HSE06 on r2SCAN geometries gives a Ga atom (bonded to 4 O; 2.93 Å from the defect) at interstitial H (charge -1; as H on metal; nearest metals Zn at 1.6 Å, Ga at 2.0 Å, Zn at 2.2 Å, Zn at 2.8 Å and Ga at 2.9 Å) in amorphous InGaZnO₄ cooled from the melt at 3 K/ps (remark: such values missed their lab check; a learned potential made the glass; usually not the lowest form at this charge) a C_Q (e²qQ/h) of ⁷¹Ga of -14.0 MHz.